Relaxed structures from a DFT study of Ni(tmeda)(C2H4)Cl adsorbed on Al-terminated Ni2Al3(10-11)

They can include metastable forms and reference structures, such as a clean host or a free molecule. Learned potentials proposed many of the starting structures, and made any amorphous part.

A slab (Al96C8ClH20N2Ni49), relaxed in rev-vdW-DF2 with the first 80 atoms held:
176
Lattice="14.4624 0 0 -5.5086 13.3723 0 0 0 27.5" pbc="T T F"
Al 3.022 0.398 6
Al 11.372 2.069 6
Al 5.26 3.741 6
Al -0.852 5.412 6
Al 7.498 7.084 6
Al 1.386 8.755 6
Al 9.737 10.427 6
Al 3.625 12.099 6
Al 5.679 1.039 6.107
Al 8.526 1.554 6.054
Al -0.432 2.711 6.107
Al 2.414 3.226 6.054
Al 7.918 4.382 6.107
Al 10.764 4.897 6.054
Al 1.806 6.054 6.107
Al 4.652 6.569 6.054
Al 10.156 7.725 6.107
Al -1.46 8.24 6.054
Al 4.044 9.397 6.107
Al 6.891 9.912 6.054
Al -2.068 11.068 6.107
Al 0.779 11.583 6.054
Al 6.283 12.74 6.107
Al -5.333 13.255 6.054
Ni 1.365 1.507 7.418
Ni 9.716 3.178 7.418
Ni 3.604 4.85 7.418
Ni -2.508 6.521 7.418
Ni 5.842 8.193 7.418
Ni -0.27 9.864 7.418
Ni 8.081 11.536 7.418
Ni 1.969 13.207 7.418
Ni 10.133 0.478 7.528
Ni 4.022 2.149 7.528
Ni 12.372 3.821 7.528
Ni 6.26 5.492 7.528
Ni 0.148 7.164 7.528
Ni 8.498 8.835 7.528
Ni 2.386 10.507 7.528
Ni -3.725 12.178 7.528
Al 5.819 0.945 8.839
Al -0.292 2.617 8.839
Al 8.058 4.288 8.839
Al 1.946 5.96 8.839
Al 10.296 7.631 8.839
Al 4.184 9.303 8.839
Al -1.928 10.974 8.839
Al 6.423 12.646 8.839
Al 2.973 0.43 8.892
Al 8.477 1.587 8.946
Al 11.324 2.102 8.892
Al 2.365 3.258 8.946
Al 5.212 3.773 8.892
Al 10.716 4.929 8.946
Al -0.9 5.445 8.892
Al 4.604 6.601 8.946
Al 7.45 7.116 8.892
Al -1.508 8.273 8.946
Al 1.338 8.788 8.892
Al 6.843 9.944 8.946
Al 9.689 10.459 8.892
Al 0.73 11.616 8.946
Al 3.577 12.131 8.892
Al -5.381 13.287 8.946
Ni 10.275 0.383 10.257
Ni 4.163 2.054 10.257
Ni 12.514 3.726 10.257
Ni 6.402 5.397 10.257
Ni 0.29 7.069 10.257
Ni 8.64 8.74 10.257
Ni 2.529 10.412 10.257
Ni -3.583 12.083 10.257
Ni 12.932 1.025 10.366
Ni 6.82 2.696 10.366
Ni 0.708 4.368 10.366
Ni 9.058 6.04 10.366
Ni 2.946 7.711 10.366
Ni -3.166 9.383 10.366
Ni 5.185 11.054 10.366
Ni -0.927 12.726 10.366
Al 8.609 1.49 11.605
Al 10.842 4.847 11.649
Al 6.969 9.85 11.645
Al -5.261 13.204 11.633
Al -0.324 2.637 11.714
Al 2.486 3.163 11.65
Al 5.152 3.813 11.709
Al 1.898 5.993 11.715
Al 4.746 6.524 11.674
Al -1.387 8.185 11.655
Al 4.15 9.328 11.716
Al -1.952 11.002 11.741
Al 0.855 11.54 11.664
Al 6.396 12.663 11.717
Al 2.923 0.44 11.777
Al 5.747 0.973 11.776
Al 11.296 2.125 11.773
Al 8.013 4.334 11.754
Al -0.945 5.467 11.764
Al 7.42 7.138 11.806
Al 10.243 7.657 11.765
Al 1.293 8.823 11.773
Al 9.651 10.498 11.762
Al 3.543 12.15 11.773
Ni 7.005 2.56 13.074
Ni 13.123 0.899 13.203
Ni 9.658 3.226 13.25
Ni 0.882 4.254 13.203
Ni 3.498 4.931 13.213
Ni -2.59 6.575 13.245
Ni 3.11 7.599 13.209
Ni 5.739 8.242 13.231
Ni -3.008 9.249 13.239
Ni 5.377 10.928 13.202
Ni 1.281 1.574 13.256
Ni 9.235 5.907 13.27
Ni -0.362 9.927 13.291
Ni 7.99 11.581 13.271
Ni -0.717 12.648 13.311
Ni 1.896 13.242 13.258
Al 8.837 1.34 14.337
Al 5.3 3.783 14.345
Al 2.687 3.091 14.444
Al 11.04 4.716 14.427
Al -1.22 8.07 14.447
Al 7.186 9.639 14.419
Al -4.985 13.037 14.383
Al 3.114 0.5 14.471
Al 11.41 2.057 14.486
Al -0.485 2.753 14.472
Al -0.834 5.418 14.469
Al 1.759 6.082 14.497
Al 4.839 6.428 14.531
Al 7.419 6.917 14.523
Al 1.393 8.742 14.484
Al 4.013 9.418 14.485
Al 9.721 10.377 14.456
Al -2.183 11.157 14.481
Al 1.045 11.406 14.456
Al 3.644 12.057 14.477
Al 6.224 12.777 14.471
Al 7.919 4.225 14.593
Al 5.851 1.132 14.714
Al 10.15 7.678 14.663
Ni 6.337 5.151 15.978
H 8.135 2.867 16.252
C 6.19 1.991 16.567
C 7.123 3.234 16.591
Cl 10.585 7.575 16.837
H 5.213 2.237 17.018
H 5.196 7.844 17.136
H 6.629 1.197 17.206
H 3.719 5.989 17.333
H 7.371 3.514 17.626
H 8.28 5.675 17.727
H 6.884 7.742 17.691
H 10.217 4.464 17.764
N 5.763 5.947 17.893
C 5.855 7.425 17.909
H 4.267 4.46 18.078
C 4.354 5.554 18.118
C 8.08 5.622 18.812
C 10.216 4.502 18.864
H 5.554 7.82 18.899
C 6.576 5.413 19.016
H 6.375 4.334 19.09
H 3.999 5.912 19.105
H 10.737 3.612 19.244
H 10.79 5.405 19.168
H 8.416 6.595 19.239
N 8.845 4.505 19.355
H 6.222 5.883 19.956
C 8.806 4.475 20.81
H 9.357 3.596 21.175
H 7.77 4.396 21.167
H 9.262 5.385 21.265

A slab (Al96C8ClH20N2Ni49), relaxed in rev-vdW-DF2 with the first 80 atoms held:
176
Lattice="14.4624 0 0 -5.5086 13.3723 0 0 0 27.5" pbc="T T F"
Al 3.022 0.398 6
Al 11.372 2.069 6
Al 5.26 3.741 6
Al -0.852 5.412 6
Al 7.498 7.084 6
Al 1.386 8.755 6
Al 9.737 10.427 6
Al 3.625 12.099 6
Al 5.679 1.039 6.108
Al 8.526 1.554 6.054
Al -0.432 2.711 6.108
Al 2.414 3.226 6.054
Al 7.918 4.382 6.108
Al 10.764 4.897 6.054
Al 1.806 6.054 6.108
Al 4.652 6.569 6.054
Al 10.156 7.725 6.108
Al -1.46 8.24 6.054
Al 4.044 9.397 6.108
Al 6.891 9.912 6.054
Al -2.068 11.068 6.108
Al 0.779 11.583 6.054
Al 6.283 12.74 6.108
Al -5.333 13.255 6.054
Ni 1.365 1.507 7.418
Ni 9.716 3.178 7.418
Ni 3.604 4.85 7.418
Ni -2.508 6.521 7.418
Ni 5.842 8.193 7.418
Ni -0.27 9.864 7.418
Ni 8.081 11.536 7.418
Ni 1.969 13.207 7.418
Ni 10.133 0.478 7.528
Ni 4.022 2.149 7.528
Ni 12.372 3.821 7.528
Ni 6.26 5.492 7.528
Ni 0.148 7.164 7.528
Ni 8.498 8.835 7.528
Ni 2.386 10.507 7.528
Ni -3.725 12.178 7.528
Al 5.819 0.945 8.839
Al -0.292 2.617 8.839
Al 8.058 4.288 8.839
Al 1.946 5.96 8.839
Al 10.296 7.631 8.839
Al 4.184 9.303 8.839
Al -1.928 10.974 8.839
Al 6.423 12.646 8.839
Al 2.973 0.43 8.892
Al 8.477 1.587 8.946
Al 11.324 2.102 8.892
Al 2.365 3.258 8.946
Al 5.212 3.773 8.892
Al 10.716 4.929 8.946
Al -0.9 5.445 8.892
Al 4.604 6.601 8.946
Al 7.45 7.116 8.892
Al -1.508 8.273 8.946
Al 1.338 8.788 8.892
Al 6.843 9.944 8.946
Al 9.689 10.459 8.892
Al 0.73 11.616 8.946
Al 3.577 12.131 8.892
Al -5.381 13.287 8.946
Ni 10.275 0.383 10.257
Ni 4.163 2.054 10.257
Ni 12.514 3.726 10.257
Ni 6.402 5.397 10.257
Ni 0.29 7.069 10.257
Ni 8.64 8.74 10.257
Ni 2.529 10.412 10.257
Ni -3.583 12.083 10.257
Ni 12.932 1.025 10.366
Ni 6.82 2.696 10.366
Ni 0.708 4.368 10.366
Ni 9.058 6.04 10.366
Ni 2.946 7.711 10.366
Ni -3.166 9.383 10.366
Ni 5.185 11.054 10.366
Ni -0.927 12.726 10.366
Al 8.604 1.488 11.644
Al 10.849 4.851 11.631
Al 4.731 6.522 11.642
Al -1.376 8.188 11.64
Al 6.982 9.87 11.638
Al 0.859 11.521 11.627
Al 5.783 0.965 11.715
Al 11.263 2.139 11.711
Al 2.488 3.16 11.704
Al 5.15 3.817 11.722
Al 8.025 4.308 11.7
Al 1.931 5.954 11.705
Al 10.273 7.644 11.706
Al 4.158 9.318 11.709
Al -1.971 10.999 11.745
Al 6.4 12.678 11.738
Al -5.238 13.21 11.687
Al 2.938 0.461 11.821
Al -0.335 2.651 11.767
Al -0.924 5.476 11.776
Al 7.416 7.141 11.789
Al 1.308 8.803 11.783
Al 9.656 10.472 11.811
Al 3.542 12.151 11.766
Ni 6.98 2.579 13.163
Ni 9.599 3.232 13.238
Ni 9.23 5.913 13.186
Ni -2.596 6.56 13.232
Ni 3.124 7.597 13.199
Ni -2.986 9.244 13.214
Ni 5.352 10.939 13.169
Ni -0.739 12.593 13.17
Ni 1.909 13.271 13.244
Ni 13.127 0.915 13.255
Ni 1.285 1.64 13.321
Ni 0.868 4.225 13.303
Ni 3.494 4.899 13.299
Ni 5.755 8.257 13.272
Ni -0.334 9.912 13.258
Ni 8.024 11.583 13.259
Al 11.31 1.991 14.349
Al 5.239 3.67 14.363
Al 11.022 4.689 14.39
Al 1.67 6.15 14.41
Al 4.958 6.364 14.396
Al -1.183 8.033 14.409
Al 7.152 9.766 14.412
Al 1.085 11.416 14.385
Al 5.625 1.028 14.475
Al 8.705 1.433 14.466
Al 7.806 4.45 14.454
Al -0.89 5.362 14.467
Al 7.548 7.119 14.51
Al 10.111 7.757 14.455
Al 1.412 8.77 14.506
Al 3.97 9.471 14.459
Al 3.696 12.158 14.469
Al 6.306 12.709 14.518
Al -5.068 13.117 14.501
Al 3.028 0.398 14.552
Al 9.789 10.461 14.621
Al -2.001 11.033 14.572
Al -0.51 2.674 14.691
Al 2.615 3.143 14.703
Ni -3.452 12.132 15.959
H -0.766 11.395 16.625
C -1.823 11.267 16.921
N -0.744 2.471 16.965
H 11.593 2.551 16.961
N 2.791 3.444 16.957
H 4.917 3.439 17.003
H 1.889 5.391 17.036
H 3.664 5.359 17.018
Cl 9.45 10.503 16.952
H 0.135 0.513 17.136
H 12.82 0.564 17.082
H 1.723 1.653 17.09
H 4.164 1.83 17.124
H 12.402 4.137 17.093
H 0.336 4.241 17.063
H -2.043 10.258 17.29
C 4.077 2.877 17.437
C 12.443 3.086 17.409
C 2.771 4.855 17.412
C 13.712 1.075 17.472
C 1.717 2.63 17.603
C 0.335 3.278 17.598
C -2.402 12.393 17.628
H -1.794 13.293 17.738
H 4.125 2.952 18.539
H 12.369 3.019 18.51
H 2.787 4.904 18.516
H -3.066 12.194 18.474
H 13.671 1.072 18.577
H 2.018 2.442 18.65
H 0.034 3.489 18.641

A slab (Al96C8ClH20N2Ni49), relaxed in rev-vdW-DF2 with the first 80 atoms held:
176
Lattice="14.4624 0 0 -5.5086 13.3723 0 0 0 27.5" pbc="T T F"
Al 3.022 0.398 6
Al 11.372 2.069 6
Al 5.26 3.741 6
Al -0.852 5.412 6
Al 7.498 7.084 6
Al 1.386 8.755 6
Al 9.737 10.427 6
Al 3.625 12.099 6
Al 5.679 1.039 6.107
Al 8.526 1.554 6.054
Al -0.432 2.711 6.107
Al 2.414 3.226 6.054
Al 7.918 4.382 6.107
Al 10.764 4.897 6.054
Al 1.806 6.054 6.107
Al 4.652 6.569 6.054
Al 10.156 7.725 6.107
Al -1.46 8.24 6.054
Al 4.044 9.397 6.107
Al 6.891 9.912 6.054
Al -2.068 11.068 6.107
Al 0.779 11.583 6.054
Al 6.283 12.74 6.107
Al -5.333 13.255 6.054
Ni 1.365 1.507 7.418
Ni 9.716 3.178 7.418
Ni 3.604 4.85 7.418
Ni -2.508 6.521 7.418
Ni 5.842 8.193 7.418
Ni -0.27 9.864 7.418
Ni 8.081 11.536 7.418
Ni 1.969 13.207 7.418
Ni 10.133 0.478 7.528
Ni 4.022 2.149 7.528
Ni 12.372 3.821 7.528
Ni 6.26 5.492 7.528
Ni 0.148 7.164 7.528
Ni 8.498 8.835 7.528
Ni 2.386 10.507 7.528
Ni -3.725 12.178 7.528
Al 5.819 0.945 8.839
Al -0.292 2.617 8.839
Al 8.058 4.288 8.839
Al 1.946 5.96 8.839
Al 10.296 7.631 8.839
Al 4.184 9.303 8.839
Al -1.928 10.974 8.839
Al 6.423 12.646 8.839
Al 2.973 0.43 8.892
Al 8.477 1.587 8.946
Al 11.324 2.102 8.892
Al 2.365 3.258 8.946
Al 5.212 3.773 8.892
Al 10.716 4.929 8.946
Al -0.9 5.445 8.892
Al 4.604 6.601 8.946
Al 7.45 7.116 8.892
Al -1.508 8.273 8.946
Al 1.338 8.788 8.892
Al 6.843 9.944 8.946
Al 9.689 10.459 8.892
Al 0.73 11.616 8.946
Al 3.577 12.131 8.892
Al -5.381 13.287 8.946
Ni 10.275 0.383 10.257
Ni 4.163 2.054 10.257
Ni 12.514 3.726 10.257
Ni 6.402 5.397 10.257
Ni 0.29 7.069 10.257
Ni 8.64 8.74 10.257
Ni 2.529 10.412 10.257
Ni -3.583 12.083 10.257
Ni 12.932 1.025 10.366
Ni 6.82 2.696 10.366
Ni 0.708 4.368 10.366
Ni 9.058 6.04 10.366
Ni 2.946 7.711 10.366
Ni -3.166 9.383 10.366
Ni 5.185 11.054 10.366
Ni -0.927 12.726 10.366
Al 8.583 1.487 11.645
Al 2.493 3.184 11.648
Al 4.745 6.526 11.638
Al 6.964 9.858 11.643
Al 2.906 0.475 11.709
Al -0.334 2.645 11.711
Al 8.02 4.302 11.739
Al 10.848 4.844 11.657
Al 1.917 5.98 11.706
Al 10.291 7.651 11.721
Al -1.37 8.198 11.676
Al 1.287 8.814 11.72
Al 4.138 9.341 11.748
Al 0.872 11.506 11.712
Al 6.397 12.654 11.71
Al -5.264 13.193 11.66
Al 5.767 0.981 11.772
Al 11.276 2.122 11.779
Al 5.169 3.817 11.751
Al -0.944 5.476 11.772
Al 7.43 7.139 11.781
Al 9.636 10.474 11.778
Al -1.987 11.02 11.774
Al 3.539 12.16 11.781
Ni 13.078 0.916 13.202
Ni 1.25 1.585 13.225
Ni 6.995 2.548 13.249
Ni 0.89 4.258 13.206
Ni 9.237 5.922 13.205
Ni 3.138 7.596 13.16
Ni -2.966 9.299 13.242
Ni -0.342 9.918 13.201
Ni 5.36 10.914 13.227
Ni -0.781 12.636 13.151
Ni 9.631 3.222 13.286
Ni 3.499 4.922 13.255
Ni -2.574 6.613 13.313
Ni 5.794 8.235 13.271
Ni 7.984 11.615 13.288
Ni 1.84 13.185 13.297
Al 2.988 0.375 14.351
Al 8.843 1.263 14.375
Al 2.687 3.03 14.43
Al 5.25 3.719 14.426
Al 11.028 4.744 14.437
Al 1.703 6.182 14.447
Al 4.899 6.388 14.424
Al 1.48 8.898 14.367
Al 7.241 9.707 14.408
Al 6.091 12.812 14.436
Al 11.392 2.088 14.499
Al -0.499 2.773 14.469
Al 7.861 4.392 14.506
Al -0.823 5.438 14.47
Al 7.511 7.028 14.499
Al 10.059 7.826 14.453
Al 9.84 10.538 14.467
Al 3.458 11.889 14.471
Al -5.129 13.153 14.471
Al 5.696 1.004 14.65
Al -1.185 8.144 14.552
Al 4.09 9.332 14.56
Al -1.96 11.092 14.715
Al 0.684 11.491 14.827
C 5.745 0.683 16.629
Cl -1.22 8.721 16.756
Ni -0.689 11.041 16.797
H -1.752 13.245 16.837
H 6.793 0.482 16.92
H 5.465 1.643 17.108
C -0.708 12.963 17.099
H -4.278 10.574 17.594
H 1.707 9.07 17.864
H 2.349 11.389 17.889
H -3.395 9.1 18.057
H -0.677 12.883 18.2
C -3.709 10.091 18.403
H -3.582 12.704 18.369
N 0.568 10.627 18.72
N -2.54 10.915 18.729
H 1.342 12.601 18.725
H 0.331 8.514 18.838
C 1.126 9.264 18.777
C 1.702 11.566 18.76
C -3.029 12.217 19.186
H 10.082 9.974 19.28
H -1.628 9.195 19.48
H -2.207 12.881 19.476
H 1.791 9.158 19.658
C -1.709 10.258 19.749
H 2.301 11.425 19.683
C -0.317 10.867 19.883
H -0.399 11.955 20.022
H -3.711 12.103 20.055
H -2.205 10.299 20.745
H 0.16 10.471 20.804

A slab (Al96C8ClH20N2Ni49), relaxed in rev-vdW-DF2 with the first 80 atoms held:
176
Lattice="14.4624 0 0 -5.5086 13.3723 0 0 0 27.5" pbc="T T F"
Al 3.022 0.398 6
Al 11.372 2.069 6
Al 5.26 3.741 6
Al -0.852 5.412 6
Al 7.498 7.084 6
Al 1.386 8.755 6
Al 9.737 10.427 6
Al 3.625 12.099 6
Al 5.679 1.039 6.107
Al 8.526 1.554 6.054
Al -0.432 2.711 6.107
Al 2.414 3.226 6.054
Al 7.918 4.382 6.107
Al 10.764 4.897 6.054
Al 1.806 6.054 6.107
Al 4.652 6.569 6.054
Al 10.156 7.725 6.107
Al -1.46 8.24 6.054
Al 4.044 9.397 6.107
Al 6.891 9.912 6.054
Al -2.068 11.068 6.107
Al 0.779 11.583 6.054
Al 6.283 12.74 6.107
Al -5.333 13.255 6.054
Ni 1.365 1.507 7.418
Ni 9.716 3.178 7.418
Ni 3.604 4.85 7.418
Ni -2.508 6.521 7.418
Ni 5.842 8.193 7.418
Ni -0.27 9.864 7.418
Ni 8.081 11.536 7.418
Ni 1.969 13.207 7.418
Ni 10.133 0.478 7.528
Ni 4.022 2.149 7.528
Ni 12.372 3.821 7.528
Ni 6.26 5.492 7.528
Ni 0.148 7.164 7.528
Ni 8.498 8.835 7.528
Ni 2.386 10.507 7.528
Ni -3.725 12.178 7.528
Al 5.819 0.945 8.839
Al -0.292 2.617 8.839
Al 8.058 4.288 8.839
Al 1.946 5.96 8.839
Al 10.296 7.631 8.839
Al 4.184 9.303 8.839
Al -1.928 10.974 8.839
Al 6.423 12.646 8.839
Al 2.973 0.43 8.892
Al 8.477 1.587 8.946
Al 11.324 2.102 8.892
Al 2.365 3.258 8.946
Al 5.212 3.773 8.892
Al 10.716 4.929 8.946
Al -0.9 5.445 8.892
Al 4.604 6.601 8.946
Al 7.45 7.116 8.892
Al -1.508 8.273 8.946
Al 1.338 8.788 8.892
Al 6.843 9.944 8.946
Al 9.689 10.459 8.892
Al 0.73 11.616 8.946
Al 3.577 12.131 8.892
Al -5.381 13.287 8.946
Ni 10.275 0.383 10.257
Ni 4.163 2.054 10.257
Ni 12.514 3.726 10.257
Ni 6.402 5.397 10.257
Ni 0.29 7.069 10.257
Ni 8.64 8.74 10.257
Ni 2.529 10.412 10.257
Ni -3.583 12.083 10.257
Ni 12.932 1.025 10.366
Ni 6.82 2.696 10.366
Ni 0.708 4.368 10.366
Ni 9.058 6.04 10.366
Ni 2.946 7.711 10.366
Ni -3.166 9.383 10.366
Ni 5.185 11.054 10.366
Ni -0.927 12.726 10.366
Al 8.604 1.491 11.598
Al 2.485 3.163 11.64
Al -1.373 8.195 11.647
Al 6.971 9.85 11.644
Al -5.259 13.196 11.634
Al -0.328 2.632 11.717
Al 5.151 3.816 11.72
Al 10.837 4.835 11.667
Al 1.91 5.988 11.692
Al 4.754 6.525 11.685
Al 10.285 7.633 11.705
Al 4.161 9.321 11.732
Al -1.935 11.004 11.727
Al 0.862 11.542 11.662
Al 6.405 12.659 11.714
Al 2.927 0.437 11.781
Al 5.745 0.974 11.778
Al 11.292 2.12 11.773
Al 8.004 4.328 11.756
Al -0.95 5.472 11.765
Al 7.432 7.145 11.83
Al 1.302 8.825 11.775
Al 9.661 10.479 11.8
Al 3.548 12.147 11.773
Ni 7 2.556 13.074
Ni 13.131 0.898 13.21
Ni 0.858 4.257 13.174
Ni 3.473 4.933 13.19
Ni 3.111 7.601 13.208
Ni -2.973 9.271 13.207
Ni 5.375 10.931 13.193
Ni 1.905 13.241 13.243
Ni 1.293 1.564 13.253
Ni 9.651 3.231 13.254
Ni 9.181 5.899 13.262
Ni -2.594 6.58 13.272
Ni 5.762 8.215 13.294
Ni -0.354 9.935 13.289
Ni 7.999 11.591 13.286
Ni -0.707 12.66 13.312
Al 8.885 1.311 14.312
Al 2.645 3.117 14.424
Al 5.243 3.759 14.372
Al 1.709 6.105 14.446
Al 10.044 7.765 14.427
Al -1.169 8.048 14.42
Al 7.178 9.672 14.401
Al -4.954 13.033 14.386
Al 3.163 0.546 14.478
Al 11.435 2.105 14.482
Al -0.447 2.73 14.485
Al 10.958 4.768 14.474
Al -0.872 5.368 14.473
Al 4.806 6.396 14.549
Al 1.424 8.778 14.485
Al 4.046 9.398 14.512
Al 9.736 10.371 14.528
Al -2.186 11.187 14.461
Al 1.036 11.425 14.459
Al 3.635 12.03 14.479
Al 6.2 12.8 14.459
Al 7.875 4.172 14.631
Al 7.405 6.894 14.645
Al 5.93 1.136 14.756
Ni 6.257 5.103 16.036
H 8.365 2.956 16.416
C 6.448 1.938 16.603
C 7.295 3.239 16.594
H 3.219 4.97 16.738
Cl 7.823 6.944 16.915
H 6.984 1.143 17.161
H 5.51 2.107 17.158
H 4.063 7.055 17.296
H 3.898 3.47 17.425
H 7.394 3.702 17.593
C 3.701 4.532 17.624
N 4.965 5.243 17.904
C 4.619 6.66 18.158
H 5.521 7.266 18.283
H 3.005 4.615 18.483
H 5.673 3.564 18.939
H 3.98 6.744 19.06
C 5.501 4.627 19.159
H 9.206 6.093 19.186
H 6.957 6.232 19.308
N 7.966 4.442 19.571
H 10.058 4.587 19.617
C 9.176 5.207 19.835
C 6.768 5.252 19.762
H 4.686 4.673 19.909
H 7.069 2.606 20.117
H 8.843 2.626 20.142
C 7.946 3.222 20.363
H 6.591 5.434 20.85
H 9.244 5.539 20.897
H 7.926 3.432 21.458
